1. CuPt-ordered GaAlAs2 (space group R3m): PBE+D3(BJ) (remark: doubtful: it includes the strain energy of another functional's geometry) formation energy -0.4 eV atom⁻¹